1. zinc-blende GaAs (space group F-43m), vacancy of As, charge +2, spin 1/2, about C3v symmetry, nucleus: As with 4 Ga at 2.45 to 2.46 Å, 6.02 Å from the atom with the most spin, mean of 3 alike: PBEsol on HSE06 geometries (remark: this charge is never the stable one; rough, as it's sensitive to the k-mesh) ⁷⁵As NQCC 14.6 MHz